| Formula | Space group | System | Method | HSE06 depth of the valence band maximum below the vacuum level [eV] | E_vac − EC (HSE06) [eV] |
|---|---|---|---|---|---|
| tetragonal Al3CuP2Se2 | P-4m2 | (001) surface plane | HSE06, as a correction to r²SCAN+rVV10 | 5.41 | 3.52 |